{"compound": "Ta5As4", "space_group": "I4/m", "method": "r²SCAN+rVV10", "shear modulus [GPa]": 82, "Young's modulus of elasticity [GPa]": 206}
{"compound": "layered perovskite Ca3Ti2O7", "method": "r²SCAN+U, scaled to measurement", "remark": "relaxed in a mixed state, so perhaps too high", "Mn²⁺ luminescence energy from r2SCAN+U [eV]": 2.18}
{"compound": "Ge3As2Se6", "space_group": "R-3m", "system": "(0001) surface", "method": "r²SCAN+rVV10", "semilocal electron affinity χ = E_vac − E_C [eV]": 4.35, "E_vac − E_VBM (semilocal DFT) [eV]": 4.68}
{"compound": "Mg32Rh31PbSi32", "space_group": "Cm", "method": "PBEsol", "E_f [eV/atom]": -0.70}
{"compound": "SrAg2Au4", "space_group": "I4/mmm", "system": "(211) surface", "method": "r2SCAN", "γ_surf [J m-2]": 0.82}
{"compound": "Heusler ScPd2Sn", "system": "(331) surface plane", "method": "r2SCAN", "electron work function [eV]": 4.32}
{"compound": "Ti2WIn intermetallic", "space_group": "P4/mmm", "method": "r2SCAN", "magnetic moment [Bohr magnetons per atom]": 0.00}
{"compound": "Ca2Nb2O7", "space_group": "P21/c", "method": "HSE06", "theoretical direct band gap [eV]": 5.99}